According to DFT-PBE, a (1 0 0)-oriented surface of VOTe in #65 (12.8 Å film) has a mean distance to the nearest neighbour of 2.124 Å, a distance between the film's outermost nuclei of 11.86 Å and a shortest distance between two atoms of 1.753 Å.

When bulk AlP (zincblende, F-43m) is measured, the smallest direct gap is 3.63 eV (at zone centre, extrapolated to 0 K). At the hybrid DFT (HSE06) level, a (10-10)-oriented surface of wurtzite AlP (16.8 Å film) shows a calculated smallest direct gap of 2.690 eV.

At the DFT-PBEsol level, CdInAlO4 in R3m shows a calculated band gap of 0.9 eV.

According to DFT (LDA), MoSiC2 in #115 has a density of states within about 0.4 eV of the Fermi level of 0.635 states/eV per atom.

At the HSEsol level, a (1 1 0)-oriented surface of ordered Sc0.5In0.5N in #123 (11.4 Å film) shows a calculated smallest direct gap of 1.596 eV.

At the DFT-PBE level, the (010) surface of Si2N2O in Cmc21 (8.3 Å film) shows an electron affinity of 3.5 eV.

At the DFT-PBEsol level, β-Sn-type InSb shows a density of states within about 0.2 eV of the Fermi level of 0.406 states/eV per atom and a mean Fermi velocity of 12.10 10⁵ m/s.

At the hybrid DFT (HSE06) level, HfLi8O6 in #148 shows a calculated band gap of 7.2 eV.

According to DFT-PBEsol, Nb(Zr) in WZrCO in #160 (1 in 7) has a lattice constant a of 3.139 Å, a lattice constant c of 16.25 Å, a mean distance from the doped site to its 6 nearest neighbours of 2.198 Å and a change in volume per atom of -0.710 %.

According to DFT (LDA), a slab model of the (111) surface of Cs2GeCl6 (about 11 Å thick, with Li for the outermost Cs) has a calculated smallest direct gap of 1.738 eV.

According to DFT-PBE, neutral V(Al) in ordered In0.5Al0.5As0.5Sb0.5 in #160 (28-atom cell, from the pure elements) (remark: doubtful: it includes the strain energy of another functional's geometry) has a defect formation energy of 0.7 eV.

According to DFT-PBEsol, a (1 0 0)-oriented surface of O'3-NiNaO2 (10.1 Å film) has a net moment of 0.3 μB/atom.

According to DFT-PBE, NbSiC2 in #160 has a volume of 12 Å³/atom.

According to DFT (LDA), a sheet of Al2SeS in P3m1 (4 layers) has a cleavage energy of 0.1 J/m2.

According to PW91, a (0 0 1)-oriented surface of epsilon-FeSi-type NiSi (9.0 Å film) has a density of states within about 0.2 eV of the Fermi level of 0.343 states/eV per atom.

At the DFT (LDA) level, a (1 0 0)-oriented surface of ordered TiSi0.5Ge0.5 in #12 (6.5 Å film) shows a surface energy of 1.3 J/m2.

According to rev-vdW-DF2, neutral V(W) in WTaS3Te in #156 (24-atom cell) (remark: doubtful) has a density of states within about 0.4 eV of the Fermi level of 0.564 states/eV per atom.

At the r2SCAN+rVV10 level, a (0 1 0)-oriented surface of TiHf2N3 in #71 (8.9 Å film) shows a work function of 2.2 eV.

At the DFT-PBEsol level, a (1 0 0)-oriented surface of AlGa2P3 in #119 (3.9 Å film) shows a mean distance to the nearest neighbour of 2.286 Å, a distance between the film's outermost nuclei of 3.385 Å and a shortest distance between two atoms of 2.281 Å.

According to DFT-PBE, ordered Na0.5Li0.5CuHf2Se5 in #38 has an energy of formation of -1.2 eV/atom.

At the DFT-PBE level, neutral V(O) (5-fold site) in RuSrO3 in #63 (30-atom cell) shows a density of states within about 0.4 eV of the Fermi level of 0.676 states/eV per atom.

At the RPBE level, Co2AgCu2 in C2/m shows a net moment of 0.7 μB/atom.

At the DFT-PBEsol level, the (010) surface of Ga3PAsSb in Imm2 (4.1 Å film) shows an ionization energy of 4.8 eV.

At the r2SCAN+D3(BJ) level, a 2D form of O1-CoO2 in #164 (3 layers) shows a cleavage energy of 0.4 J/m2.